Calculated properties

triclinic WSb2Se5 (P1, #1)
functional: r2SCAN+rVV10
density ρ: 6.36 g cm⁻³
energy relative to competing phases: 41 meV per atom
crystal binding energy relative to isolated atoms: 3.81 eV atom⁻¹

BaCaSn2Sb4 (P4/mcc)
functional: r2SCAN
E_form: -0.58 eV atom⁻¹

monoclinic V2O5 (C2/m, #12)
functional: r2SCAN+U+rVV10
E_form: -2.23 eV atom⁻¹
lab value: V2O5 (Pmmn): formation enthalpy = -373 kcal/mol (298 K)

tetragonal TaNb2 (I4/mmm, #139), (102) face
functional: r2SCAN
workfunction: 4.21 eV